First-principles data

| formula | case | functional | remark | activation energy E$_a$ referenced to the adsorbed state [eV] | E$_{TS}$ − E(separated reactants) [eV] |
|---|---|---|---|---|---|
| model SiOCH: methylated a-SiO$_2$, 2.8 Si-CH$_3$ nm⁻², 1.4 OH nm⁻² | reaction O-H* + IMe → O* and (IMe·H)* (IMe = 1,3-dimethylimidazol-2-ylidene), 1.45 nm² of surface per supercell | optB88-vdW//r2SCAN+rVV10 | r2SCAN+rVV10 missed its lab check on barriers; one patch of a glass that a learned potential made; the slab may have a lower form | -0.01 | -1.44 |